C₂H₂Cl₂N₂PbS₂ [No. 19] by r2SCAN+rVV10 -> elastic constant C11 30.2 GPa, elastic constant C12 13.8 GPa, elastic constant C13 14.0 GPa, elastic constant C22 41.5 GPa, elastic constant C23 8.4 GPa, elastic constant C33 30.4 GPa
CsNdP₄O₁₂ [No. 4] by r2SCAN -> elastic constant C11 97.8 GPa, elastic constant C12 35.5 GPa, elastic constant C13 27.9 GPa, elastic constant C22 90.6 GPa, elastic constant C23 33.7 GPa, elastic constant C33 78.0 GPa